- monoclinic MgPdAu$_4$ (100) surface (C2/m): r2SCAN meta-GGA work function 4.82 eV
- trigonal NdOsCl (0001) surface (P$\bar{3}$m1): r2SCAN+rVV10 work function 4.47 eV
- A15 Mo$_3$Ge (110) surface (Pm$\bar{3}$n): r2SCAN meta-GGA work function 4.56 eV
- B19 AuCd (Pmma), (100) surface: r2SCAN meta-GGA work function 4.55 eV
- monoclinic Mg$_2$Ni$_7$ (021) surface (C2/m): DFT (PBEsol) work function 4.45 eV
- trigonal Fe$_3$Al$_2$Ge (11$\bar{2}$0) surface (P$\bar{3}$m1): r2SCAN meta-GGA work function 4.46 eV
- orthorhombic Ti$_4$Mn$_3$Pt (112) surface (Pmmm): r2SCAN meta-GGA work function 4.34 eV
- V3Co20B6 (Fm-3m), (111) surface: r2SCAN meta-GGA work function 4.62 eV